We ran DFT (PBEsol) on Ta3Co5 (Cmmm) and found that its volume is 12.7 Å3/atom.
We ran DFT (PBEsol) on Pb3Si3N8 (P-6) and found that its compression modulus is 100 GPa.
We ran rev-vdW-DF2 on CrMn2Cl6 (C2/m) and found that its maximum site-projected spin moment is 4.431 μB.
We ran SevenNet-0 (machine-learned potential) on chromium(II) sulfide (P63/mmc) (remark: not the ground state) and found that its compression modulus is 70 GPa.
We ran hybrid DFT (HSE06) on BaSrHfS4 (Cmmm) (+0.5% biaxial strain in the (001) plane) and found that its a is 7.001 angstrom, its unit cell dimension b is 15.48 angstrom, its c-axis length is 6.938 angstrom, its theoretical density is 4.697 g/cm³, its mean distance to the closest neighbouring atom is 2.639 angstrom and its d_min(S–first shell) is 2.461 angstrom.
When Sc3TiSn2N2 (P3m1) is calculated with DFT-LDA, the density of states within about 0.2 eV of the Fermi energy is 0.406 states/eV per atom.
When CaHf2Pt3 (P4/mmm) is calculated with LAK, the density of states within about 0.2 eV of the Fermi energy is 0.520 states/eV per atom.
When Ti2CoMg (F-43m) is calculated with DFT (PBEsol) (remark: doubtful: a reported test of magnetic order or of stability may not show what is said of it), the magnetic moment per atom is 0.29 μB per atom.